DFT results

FeTi2Ga2 (space group P4/mbm), +3% isotropic strain within the (001) plane by r2SCAN -> mean density of states in a window of roughly ±0.2 eV centred on EF 0.669 states/eV per atom, spin polarization near the Fermi level 8.62 %, largest local spin magnetic moment μ_spin 2.828 Bohr magnetons
ordered Zn0.5Cd0.5GePAs (space group C2) by r2SCAN -> harmonic average of the effective mass of holes over crystal directions 0.180 mₑ
SrCaFeN2 (space group C2/m), uniaxially strained by -1.5% along [100] by PBEsol -> total magnetic moment per atom 0.00 μB/atom
Pt3Fe4 (space group I4/mmm) by PBEsol -> cell volume per atom 13.1 Å^3/atom